Calculated properties

interstitial gallium near the interface between amorphous Al2O3 and the underlying amorphous InGaZn4O7, 6.7 Å into the amorphous InGaZn4O7 from interface 2, bonded to 5 O at charge +3 / HISS (remark: one site in one model; shallow levels aren't counted; includes a wider rearrangement of the stack; the defect moves or rebonds away from this site) / most stable charge state over the full EF range of the a-InGaZn4O7 bandgap 3 e